Calculated properties

1. orthorhombic Bi1 I1 O2 Ra1 [Cmcm, no. 63]: PBEsol lowest q = 0 optical phonon frequency ν_opt (minus sign if imaginary) 54.92 cm⁻¹
2. tetragonal Ag1 Pt1 Y2 (110) surface [P4/mmm, no. 123], t_film = 7.4 Å: HSE06 theoretical band-gap energy 0.0 eV
3. SrTaIr2Al [I-4m2], (100) surface, 8.4 Å film: r2SCAN electronic density of states near the Fermi level (within about 0.2 eV) 0.718 states/eV per atom
4. rhombohedral Pd5 Pt3 [R-3m, no. 166], point defect v_{Pd}× (site 1 of 3), supercell of 32 atoms: HSE03 electronic density of states near the Fermi level (within about 0.4 eV) 1.187 states/eV per atom
5. tetragonal La1 Se1 Sn1 (100) surface [P4/nmm, no. 129], t_film = 4.2 Å: r²SCAN+SOC theoretical band-gap energy 0.0 eV
6. orthorhombic Co1 Ir1 Ni1 Pd1 Si2 [Pmm2, no. 25]: r2SCAN V/N 12 A^3/atom
7. cubic Au1 Ba2 P1 (110) surface [Fm-3m, no. 225], t_film = 8.3 Å: HSE06 electron affinity (EA) 2.4 eV
8. PtPd2Ni5 [Pmm2], neutral Pd-on-Pt antisite, 32-atom cell, from the pure elements: r2SCAN ΔEf 0.3 eV
9. triclinic Ge2 O12 Si1 Zn6 [P1, no. 1]: rigid-ion Morse (force field) V/N 13 A^3/atom
10. ScNbO4 [C2/m], (100) surface, 12.3 Å film: HSE06 ionization energy 8.6 eV
11. orthorhombic In1 Sn1 Zr1 (001) surface [Cmcm, no. 63], t_film = 4.2 Å: r²SCAN+SOC vacuum work function 4.1 eV
12. ZrCoGe [Pnma]: PET-OMat-S (machine-learned potential) V/N 16 A^3/atom